Calculated properties

r2SCAN+rVV10//rev-vdW-DF2 gives CH2CHCH2 adsorbed on Ni-terminated δ-Ni2Si(100) (axes b < a < c) precovered with 11.5 Si per nm² (1.05 nm² cell) (remark: the same calculation in rev-vdW-DF2 missed its lab check on clean surfaces; the surface itself rearranges) a formation energy referenced to gas-phase CH4 and H2 of 1.70 eV and a change in adsorbate binding energy from the clean surface (positive = weakened, negative = strengthened) of -0.47 eV. optB88-vdW//rev-vdW-DF2 gives Ta(CH3)2(NH)Cl adsorbed on (10-11)-oriented ε-TaN terminated by nitrogen atoms (remark: the same calculation in rev-vdW-DF2 missed its lab check; some starts fell apart, so it may be short-lived) a formation energy relative to Ta(s), CH4(g), HCl(g), NH3(g) and H2(g) of -3.84 eV. RPBE//rev-vdW-DF2 predicts that C2 on O-precovered Mo(321) (18.9 O/nm²) (in-plane cell area 1.11 nm²) (remark: the same calculation in rev-vdW-DF2 missed its lab check on clean surfaces; the surface itself rearranges; the layer rearranges into a higher form than its reference, and a lower one may exist; an adsorbed state may be short-lived; the layer has a lower arrangement that the search missed; may include a further rebuilding of the surface) has a formation energy referenced to gas-phase CH4 and H2 of 6.11 eV and a change in adsorbate binding energy from the clean surface (positive = weakened, negative = strengthened) of 3.79 eV. RPBE//rev-vdW-DF2 gives PF* on Co/Si-terminated CoSi2(110) (remark: the same calculation in rev-vdW-DF2 missed its lab check) a ΔEf (vs. HF(g), PH3(g), H2(g)) of -0.49 eV. HISS gives O_i in the interfacial region of Al2O3 on Ge(001) (0.5 Å into the Ge from interface 2, the lower (001) face of Ge against Al2O3, bonded to 3 Ge at charge 0, bonded to 1 Al + 2 Ge at charge -2, Fermi level at the VBM of Ge, against O2 molecules) (remark: one site in one model; not converged with the cell's size; not checked against measurements) a formation energy of the defect with charge q = 0 of -1.94 eV. rev-vdW-DF2 predicts that Si atom adsorbed on Ru(0001) at a Si precoverage of 12.6 nm⁻² (in-plane cell area 1.59 nm²) (remark: this method missed its lab check on clean surfaces; the layer has a lower arrangement that the search missed; the search may have missed a lower arrangement of the layer) has a formation energy referenced to gas-phase SiH4 and H2 of -0.83 eV. RPBE//rev-vdW-DF2 predicts that SiH2CH3 adsorbed on the CH2CHCH2-precovered (3.4 nm⁻²), Co/Si-terminated CoSi(100) surface (in-plane cell area 1.17 nm²) (remark: the same calculation in rev-vdW-DF2 missed its lab check on clean surfaces; the layer rearranges into a higher form than its reference, and a lower one may exist) has a ΔEf (vs. CH4(g), SiH4(g), H2(g)) of 0.96 eV and a change in adsorbate binding energy from the clean surface (positive = weakened, negative = strengthened) of 1.20 eV. r2SCAN+rVV10//rev-vdW-DF2 predicts that MeCp adsorbed on Si-terminated HfSi(210) (axes b < c < a) (remark: the same calculation in rev-vdW-DF2 missed its lab check) has a formation energy referenced to gas-phase CH4 and H2 of 5.65 eV.